Computed values

Within Boltzmann equation in PET-OMat, on a structure that the potential relaxed and DFT didn't, Rb2Ni2S3O12 (P213) (temperature: 300) is found to have an average lattice thermal conductivity at 300 K from the Boltzmann transport equation with a machine-learned potential of 0.94 W/m·K, a lattice thermal conductivity along the most conductive direction at 300 K from the Boltzmann transport equation with a machine-learned potential of 0.94 W/m·K, a lowest directional lattice thermal conductivity at 300 K from the Boltzmann transport equation with a machine-learning interatomic potential of 0.94 W/m·K, a ratio of κL along the most conductive direction to that along the least conductive at 300 K (Boltzmann transport, ML interatomic potential) of 1.00, an average isotopically pure lattice thermal conductivity at 300 K (BTE, machine-learning potential) of 0.94 W/m·K and a mean ratio of phonon linewidth to phonon frequency at 300 K from the Boltzmann equation with MLIP force constants of 5.80 %.
ordered Ga0.5Al0.5Sb0.5As0.5 (Pmm2) (temperature: 300) was studied in Boltzmann equation in PET-MAD, on a structure that the potential relaxed and DFT didn't, where its average lattice thermal conductivity at 300 K from the Boltzmann transport equation with a machine-learned potential equals 20.73 W/m·K, its lattice thermal conductivity along the most conductive direction at 300 K from the Boltzmann transport equation with a machine-learned potential equals 24.91 W/m·K, its lowest directional lattice thermal conductivity at 300 K from the Boltzmann transport equation with a machine-learning interatomic potential equals 13.38 W/m·K, its ratio of κL along the most conductive direction to that along the least conductive at 300 K (Boltzmann transport, ML interatomic potential) equals 1.86, its average isotopically pure lattice thermal conductivity at 300 K (BTE, machine-learning potential) equals 21.00 W/m·K and its mean ratio of phonon linewidth to phonon frequency at 300 K from the Boltzmann equation with MLIP force constants equals 0.46 %.
NaAg3NiPdO6 (R3c) (temperature: 300) was studied in Boltzmann equation in PET-MAD, on a structure that the potential relaxed and DFT didn't, where its average lattice thermal conductivity at 300 K from the Boltzmann transport equation with a machine-learned potential equals 7.89 W/m·K, its lattice thermal conductivity along the most conductive direction at 300 K from the Boltzmann transport equation with a machine-learned potential equals 9.34 W/m·K, its lowest directional lattice thermal conductivity at 300 K from the Boltzmann transport equation with a machine-learning interatomic potential equals 7.17 W/m·K, its ratio of κL along the most conductive direction to that along the least conductive at 300 K (Boltzmann transport, ML interatomic potential) equals 1.30, its average isotopically pure lattice thermal conductivity at 300 K (BTE, machine-learning potential) equals 8.04 W/m·K and its mean ratio of phonon linewidth to phonon frequency at 300 K from the Boltzmann equation with MLIP force constants equals 1.30 %.
Within Boltzmann equation in PET-MAD, on a structure that the potential relaxed and DFT didn't, K3NaGa4O8 (P21/c) (temperature: 300) is found to have an average lattice thermal conductivity at 300 K from the Boltzmann transport equation with a machine-learned potential of 1.68 W/m·K, an average isotopically pure lattice thermal conductivity at 300 K (BTE, machine-learning potential) of 1.68 W/m·K, a mean ratio of phonon linewidth to phonon frequency at 300 K from the Boltzmann equation with MLIP force constants of 3.92 %, a MLIP-BTE ratio of four-phonon to total scattering for heat-conducting modes at T = 300 K of 12.0 % and a phonon MFP at 50% of cumulative κL at 300 K from the Boltzmann transport equation with an MLIP of 15.2 nm.
Ba2LuSbO6 (Fm-3m) (temperature: 300) was studied in Boltzmann equation in PET-MAD, on a structure that the potential relaxed and DFT didn't, where its average lattice thermal conductivity at 300 K from the Boltzmann transport equation with a machine-learned potential equals 5.76 W/m·K, its lattice thermal conductivity along the most conductive direction at 300 K from the Boltzmann transport equation with a machine-learned potential equals 5.76 W/m·K, its lowest directional lattice thermal conductivity at 300 K from the Boltzmann transport equation with a machine-learning interatomic potential equals 5.76 W/m·K, its ratio of κL along the most conductive direction to that along the least conductive at 300 K (Boltzmann transport, ML interatomic potential) equals 1.00, its average isotopically pure lattice thermal conductivity at 300 K (BTE, machine-learning potential) equals 5.78 W/m·K and its mean ratio of phonon linewidth to phonon frequency at 300 K from the Boltzmann equation with MLIP force constants equals 2.05 %.
LiCuO2 (C2/m) (temperature: 300) was studied in Boltzmann equation in PET-MAD, on a structure that the potential relaxed and DFT didn't, where its average lattice thermal conductivity at 300 K from the Boltzmann transport equation with a machine-learned potential equals 13.43 W/m·K, its lattice thermal conductivity along the most conductive direction at 300 K from the Boltzmann transport equation with a machine-learned potential equals 30.05 W/m·K, its lowest directional lattice thermal conductivity at 300 K from the Boltzmann transport equation with a machine-learning interatomic potential equals 4.21 W/m·K, its ratio of κL along the most conductive direction to that along the least conductive at 300 K (Boltzmann transport, ML interatomic potential) equals 7.13, its average isotopically pure lattice thermal conductivity at 300 K (BTE, machine-learning potential) equals 13.56 W/m·K and its mean ratio of phonon linewidth to phonon frequency at 300 K from the Boltzmann equation with MLIP force constants equals 4.09 %.
MgHfSe2 (P63/mmc) (temperature: 300) was studied in Boltzmann equation in PET-MAD, on a structure that the potential relaxed and DFT didn't, where its average lattice thermal conductivity at 300 K from the Boltzmann transport equation with a machine-learned potential equals 12.00 W/m·K, its lattice thermal conductivity along the most conductive direction at 300 K from the Boltzmann transport equation with a machine-learned potential equals 12.46 W/m·K, its lowest directional lattice thermal conductivity at 300 K from the Boltzmann transport equation with a machine-learning interatomic potential equals 11.78 W/m·K, its ratio of κL along the most conductive direction to that along the least conductive at 300 K (Boltzmann transport, ML interatomic potential) equals 1.06, its average isotopically pure lattice thermal conductivity at 300 K (BTE, machine-learning potential) equals 12.66 W/m·K and its mean ratio of phonon linewidth to phonon frequency at 300 K from the Boltzmann equation with MLIP force constants equals 0.60 %.
GaGe2Si4As (R3m) (temperature: 300) was studied in Boltzmann equation in PET-MAD, on a structure that the potential relaxed and DFT didn't, where its average lattice thermal conductivity at 300 K from the Boltzmann transport equation with a machine-learned potential equals 50.62 W/m·K, its lattice thermal conductivity along the most conductive direction at 300 K from the Boltzmann transport equation with a machine-learned potential equals 59.90 W/m·K, its lowest directional lattice thermal conductivity at 300 K from the Boltzmann transport equation with a machine-learning interatomic potential equals 32.05 W/m·K, its ratio of κL along the most conductive direction to that along the least conductive at 300 K (Boltzmann transport, ML interatomic potential) equals 1.87, its average isotopically pure lattice thermal conductivity at 300 K (BTE, machine-learning potential) equals 57.39 W/m·K and its mean ratio of phonon linewidth to phonon frequency at 300 K from the Boltzmann equation with MLIP force constants equals 0.31 %.
calcium metavanadate (C2/m) (temperature: 300) was studied in Boltzmann equation in PET-MAD, on a structure that the potential relaxed and DFT didn't, where its average lattice thermal conductivity at 300 K from the Boltzmann transport equation with a machine-learned potential equals 2.97 W/m·K, its lattice thermal conductivity along the most conductive direction at 300 K from the Boltzmann transport equation with a machine-learned potential equals 5.13 W/m·K, its lowest directional lattice thermal conductivity at 300 K from the Boltzmann transport equation with a machine-learning interatomic potential equals 1.41 W/m·K, its ratio of κL along the most conductive direction to that along the least conductive at 300 K (Boltzmann transport, ML interatomic potential) equals 3.64, its average isotopically pure lattice thermal conductivity at 300 K (BTE, machine-learning potential) equals 2.98 W/m·K and its mean ratio of phonon linewidth to phonon frequency at 300 K from the Boltzmann equation with MLIP force constants equals 6.00 %.
Mg2CdAs2 (I41/acd) (temperature: 300) was studied in Boltzmann equation in PET-MAD, on a structure that the potential relaxed and DFT didn't, where its average lattice thermal conductivity at 300 K from the Boltzmann transport equation with a machine-learned potential equals 1.02 W/m·K, its lattice thermal conductivity along the most conductive direction at 300 K from the Boltzmann transport equation with a machine-learned potential equals 1.08 W/m·K, its lowest directional lattice thermal conductivity at 300 K from the Boltzmann transport equation with a machine-learning interatomic potential equals 0.90 W/m·K, its ratio of κL along the most conductive direction to that along the least conductive at 300 K (Boltzmann transport, ML interatomic potential) equals 1.20, its average isotopically pure lattice thermal conductivity at 300 K (BTE, machine-learning potential) equals 1.02 W/m·K and its mean ratio of phonon linewidth to phonon frequency at 300 K from the Boltzmann equation with MLIP force constants equals 3.08 %.
Within Boltzmann equation in PET-MAD, on a structure that the potential relaxed and DFT didn't, BaCd2Sb2 (Pnma) (temperature: 300) is found to have an average lattice thermal conductivity at 300 K from the Boltzmann transport equation with a machine-learned potential of 0.51 W/m·K, a lattice thermal conductivity along the most conductive direction at 300 K from the Boltzmann transport equation with a machine-learned potential of 0.72 W/m·K, a lowest directional lattice thermal conductivity at 300 K from the Boltzmann transport equation with a machine-learning interatomic potential of 0.39 W/m·K, a ratio of κL along the most conductive direction to that along the least conductive at 300 K (Boltzmann transport, ML interatomic potential) of 1.86, an average isotopically pure lattice thermal conductivity at 300 K (BTE, machine-learning potential) of 0.51 W/m·K and a mean ratio of phonon linewidth to phonon frequency at 300 K from the Boltzmann equation with MLIP force constants of 4.77 %.
Within Boltzmann equation in PET-MAD, on a structure that the potential relaxed and DFT didn't, ZnBe3Se4 (P-43m) (temperature: 300) is found to have an average lattice thermal conductivity at 300 K from the Boltzmann transport equation with a machine-learned potential of 31.29 W/m·K, a lattice thermal conductivity along the most conductive direction at 300 K from the Boltzmann transport equation with a machine-learned potential of 31.29 W/m·K, a lowest directional lattice thermal conductivity at 300 K from the Boltzmann transport equation with a machine-learning interatomic potential of 31.29 W/m·K, a ratio of κL along the most conductive direction to that along the least conductive at 300 K (Boltzmann transport, ML interatomic potential) of 1.00, an average isotopically pure lattice thermal conductivity at 300 K (BTE, machine-learning potential) of 36.02 W/m·K and a mean ratio of phonon linewidth to phonon frequency at 300 K from the Boltzmann equation with MLIP force constants of 0.47 %.
Within Boltzmann equation in PET-MAD, on a structure that the potential relaxed and DFT didn't, ordered Mg0.5Zn0.5O (P3m1) (temperature: 300, grain: 20) is found to have an average lattice thermal conductivity at 300 K from the Boltzmann transport equation with a machine-learned potential of 45.42 W/m·K, a lattice thermal conductivity along the most conductive direction at 300 K from the Boltzmann transport equation with a machine-learned potential of 49.21 W/m·K, a lowest directional lattice thermal conductivity at 300 K from the Boltzmann transport equation with a machine-learning interatomic potential of 37.83 W/m·K, a ratio of κL along the most conductive direction to that along the least conductive at 300 K (Boltzmann transport, ML interatomic potential) of 1.30, an average isotopically pure lattice thermal conductivity at 300 K (BTE, machine-learning potential) of 49.83 W/m·K and a mean ratio of phonon linewidth to phonon frequency at 300 K from the Boltzmann equation with MLIP force constants of 0.83 %.
Within Boltzmann equation in PET-MAD, on a structure that the potential relaxed and DFT didn't, CaHfPt2Sb2 (P-4m2) (temperature: 300) is found to have an average lattice thermal conductivity at 300 K from the Boltzmann transport equation with a machine-learned potential of 3.41 W/m·K, a lattice thermal conductivity along the most conductive direction at 300 K from the Boltzmann transport equation with a machine-learned potential of 3.55 W/m·K, a lowest directional lattice thermal conductivity at 300 K from the Boltzmann transport equation with a machine-learning interatomic potential of 3.14 W/m·K, a ratio of κL along the most conductive direction to that along the least conductive at 300 K (Boltzmann transport, ML interatomic potential) of 1.13, an average isotopically pure lattice thermal conductivity at 300 K (BTE, machine-learning potential) of 3.46 W/m·K and a mean ratio of phonon linewidth to phonon frequency at 300 K from the Boltzmann equation with MLIP force constants of 1.08 %.
Within Boltzmann equation in PET-OMat, on a structure that the potential relaxed and DFT didn't, Cu3FeRh2O6 (P-3m1) (temperature: 300) is found to have an average lattice thermal conductivity at 300 K from the Boltzmann transport equation with a machine-learned potential of 27.40 W/m·K, a lattice thermal conductivity along the most conductive direction at 300 K from the Boltzmann transport equation with a machine-learned potential of 29.61 W/m·K, a lowest directional lattice thermal conductivity at 300 K from the Boltzmann transport equation with a machine-learning interatomic potential of 26.30 W/m·K, a ratio of κL along the most conductive direction to that along the least conductive at 300 K (Boltzmann transport, ML interatomic potential) of 1.13, an average isotopically pure lattice thermal conductivity at 300 K (BTE, machine-learning potential) of 28.16 W/m·K and a mean ratio of phonon linewidth to phonon frequency at 300 K from the Boltzmann equation with MLIP force constants of 2.64 %.
Y2ScGa3O9 (P63cm) (temperature: 300) was studied in Boltzmann equation in PET-MAD, on a structure that the potential relaxed and DFT didn't, where its average lattice thermal conductivity at 300 K from the Boltzmann transport equation with a machine-learned potential equals 10.56 W/m·K, its lattice thermal conductivity along the most conductive direction at 300 K from the Boltzmann transport equation with a machine-learned potential equals 13.85 W/m·K, its lowest directional lattice thermal conductivity at 300 K from the Boltzmann transport equation with a machine-learning interatomic potential equals 8.91 W/m·K, its ratio of κL along the most conductive direction to that along the least conductive at 300 K (Boltzmann transport, ML interatomic potential) equals 1.55, its average isotopically pure lattice thermal conductivity at 300 K (BTE, machine-learning potential) equals 10.82 W/m·K and its mean ratio of phonon linewidth to phonon frequency at 300 K from the Boltzmann equation with MLIP force constants equals 2.21 %.
TlPb2Ni2V3O12 (I41/acd) (temperature: 300) was studied in Boltzmann equation in PET-OMat, on a structure that the potential relaxed and DFT didn't, where its average lattice thermal conductivity at 300 K from the Boltzmann transport equation with a machine-learned potential equals 0.93 W/m·K, its lattice thermal conductivity along the most conductive direction at 300 K from the Boltzmann transport equation with a machine-learned potential equals 1.02 W/m·K, its lowest directional lattice thermal conductivity at 300 K from the Boltzmann transport equation with a machine-learning interatomic potential equals 0.74 W/m·K, its ratio of κL along the most conductive direction to that along the least conductive at 300 K (Boltzmann transport, ML interatomic potential) equals 1.38, its average isotopically pure lattice thermal conductivity at 300 K (BTE, machine-learning potential) equals 0.93 W/m·K and its mean ratio of phonon linewidth to phonon frequency at 300 K from the Boltzmann equation with MLIP force constants equals 5.30 %.
Within Boltzmann equation in PET-MAD, on a structure that the potential relaxed and DFT didn't, AuIrS2 (R-3m) (temperature: 300) is found to have an average lattice thermal conductivity at 300 K from the Boltzmann transport equation with a machine-learned potential of 33.05 W/m·K, a lattice thermal conductivity along the most conductive direction at 300 K from the Boltzmann transport equation with a machine-learned potential of 37.41 W/m·K, a lowest directional lattice thermal conductivity at 300 K from the Boltzmann transport equation with a machine-learning interatomic potential of 30.87 W/m·K, a ratio of κL along the most conductive direction to that along the least conductive at 300 K (Boltzmann transport, ML interatomic potential) of 1.21, an average isotopically pure lattice thermal conductivity at 300 K (BTE, machine-learning potential) of 33.50 W/m·K and a mean ratio of phonon linewidth to phonon frequency at 300 K from the Boltzmann equation with MLIP force constants of 0.50 %.
Ba3Sr2Co2N4 (Pccn) (temperature: 300) was studied in Boltzmann equation in PET-OMat, on a structure that the potential relaxed and DFT didn't, where its average lattice thermal conductivity at 300 K from the Boltzmann transport equation with a machine-learned potential equals 1.19 W/m·K, its lattice thermal conductivity along the most conductive direction at 300 K from the Boltzmann transport equation with a machine-learned potential equals 1.30 W/m·K, its lowest directional lattice thermal conductivity at 300 K from the Boltzmann transport equation with a machine-learning interatomic potential equals 1.12 W/m·K, its ratio of κL along the most conductive direction to that along the least conductive at 300 K (Boltzmann transport, ML interatomic potential) equals 1.15, its average isotopically pure lattice thermal conductivity at 300 K (BTE, machine-learning potential) equals 1.19 W/m·K and its mean ratio of phonon linewidth to phonon frequency at 300 K from the Boltzmann equation with MLIP force constants equals 4.64 %.
Hf2NiCuAlSn (Pmm2) (temperature: 300) was studied in Boltzmann equation in PET-MAD, on a structure that the potential relaxed and DFT didn't, where its average lattice thermal conductivity at 300 K from the Boltzmann transport equation with a machine-learned potential equals 9.42 W/m·K, its lattice thermal conductivity along the most conductive direction at 300 K from the Boltzmann transport equation with a machine-learned potential equals 9.94 W/m·K, its lowest directional lattice thermal conductivity at 300 K from the Boltzmann transport equation with a machine-learning interatomic potential equals 8.58 W/m·K, its ratio of κL along the most conductive direction to that along the least conductive at 300 K (Boltzmann transport, ML interatomic potential) equals 1.16, its average isotopically pure lattice thermal conductivity at 300 K (BTE, machine-learning potential) equals 9.52 W/m·K and its mean ratio of phonon linewidth to phonon frequency at 300 K from the Boltzmann equation with MLIP force constants equals 0.91 %.
HoIr3O6 (C2/m) (temperature: 300) was studied in Boltzmann equation in PET-OMat, on a structure that the potential relaxed and DFT didn't, where its average lattice thermal conductivity at 300 K from the Boltzmann transport equation with a machine-learned potential equals 24.42 W/m·K, its lattice thermal conductivity along the most conductive direction at 300 K from the Boltzmann transport equation with a machine-learned potential equals 38.00 W/m·K, its lowest directional lattice thermal conductivity at 300 K from the Boltzmann transport equation with a machine-learning interatomic potential equals 6.00 W/m·K, its ratio of κL along the most conductive direction to that along the least conductive at 300 K (Boltzmann transport, ML interatomic potential) equals 6.34, its average isotopically pure lattice thermal conductivity at 300 K (BTE, machine-learning potential) equals 24.72 W/m·K and its mean ratio of phonon linewidth to phonon frequency at 300 K from the Boltzmann equation with MLIP force constants equals 0.68 %.
Cs4Cu2Cd5S8 (C2) (temperature: 300) was studied in Boltzmann equation in PET-MAD, on a structure that the potential relaxed and DFT didn't, where its average lattice thermal conductivity at 300 K from the Boltzmann transport equation with a machine-learned potential equals 0.42 W/m·K, its lattice thermal conductivity along the most conductive direction at 300 K from the Boltzmann transport equation with a machine-learned potential equals 0.50 W/m·K, its lowest directional lattice thermal conductivity at 300 K from the Boltzmann transport equation with a machine-learning interatomic potential equals 0.34 W/m·K, its ratio of κL along the most conductive direction to that along the least conductive at 300 K (Boltzmann transport, ML interatomic potential) equals 1.49, its average isotopically pure lattice thermal conductivity at 300 K (BTE, machine-learning potential) equals 0.42 W/m·K and its mean ratio of phonon linewidth to phonon frequency at 300 K from the Boltzmann equation with MLIP force constants equals 5.82 %.
Within Boltzmann equation in PET-MAD, on a structure that the potential relaxed and DFT didn't, CaHfV2O8 (I-4) (temperature: 300) is found to have an average lattice thermal conductivity at 300 K from the Boltzmann transport equation with a machine-learned potential of 4.08 W/m·K, a lattice thermal conductivity along the most conductive direction at 300 K from the Boltzmann transport equation with a machine-learned potential of 4.62 W/m·K, a lowest directional lattice thermal conductivity at 300 K from the Boltzmann transport equation with a machine-learning interatomic potential of 2.99 W/m·K, a ratio of κL along the most conductive direction to that along the least conductive at 300 K (Boltzmann transport, ML interatomic potential) of 1.54, an average isotopically pure lattice thermal conductivity at 300 K (BTE, machine-learning potential) of 4.09 W/m·K and a mean ratio of phonon linewidth to phonon frequency at 300 K from the Boltzmann equation with MLIP force constants of 2.18 %.
Within Boltzmann equation in PET-MAD, on a structure that the potential relaxed and DFT didn't, KLuMg6Se4S4 (P-3m1) (temperature: 300) is found to have an average lattice thermal conductivity at 300 K from the Boltzmann transport equation with a machine-learned potential of 7.43 W/m·K, a lattice thermal conductivity along the most conductive direction at 300 K from the Boltzmann transport equation with a machine-learned potential of 10.24 W/m·K, a lowest directional lattice thermal conductivity at 300 K from the Boltzmann transport equation with a machine-learning interatomic potential of 1.80 W/m·K, a ratio of κL along the most conductive direction to that along the least conductive at 300 K (Boltzmann transport, ML interatomic potential) of 5.69, an average isotopically pure lattice thermal conductivity at 300 K (BTE, machine-learning potential) of 7.84 W/m·K and a mean ratio of phonon linewidth to phonon frequency at 300 K from the Boltzmann equation with MLIP force constants of 0.90 %.